Simulation summary

## Rb2KVCl5 in P4/mmm, no. 123, temperature: 300
PET-OMat, anharmonic (SCPH), static frequency at 300 K (on a structure that the potential relaxed and DFT didn't) results
static frequency of the lowest Γ-point optical phonon at 300 K from SCPH with a machine-learned potential: 39 cm⁻¹

## BaCu2AcO5 in P4/mmm, no. 123, temperature: 300
PET-MAD, anharmonic (SCPH), static frequency at 300 K, on a structure that the potential relaxed and DFT didn't results
static frequency of the lowest Γ-point optical phonon at 300 K from SCPH with a machine-learned potential: 44 cm⁻¹

## MgZn3Te4 in I-42m, no. 121, temperature: 300
PET-OMAD, anharmonic (SCPH), static frequency at 300 K, on a structure that the potential relaxed and DFT didn't results
static frequency of the lowest Γ-point optical phonon at 300 K from SCPH with a machine-learned potential: 49 cm⁻¹

## KB2F7 in Pca21, no. 29, temperature: 300
PET-MAD, anharmonic (SCPH), static frequency at 300 K, on a structure that the potential relaxed and DFT didn't results
static frequency of the lowest Γ-point optical phonon at 300 K from SCPH with a machine-learned potential: -18 cm⁻¹

## Tl2MnF6 in F-43m, temperature: 300
PET-OMat, anharmonic (SCPH), static frequency at 300 K (on a structure that the potential relaxed and DFT didn't) results
static frequency of the lowest Γ-point optical phonon at 300 K from SCPH with a machine-learned potential: 51 cm⁻¹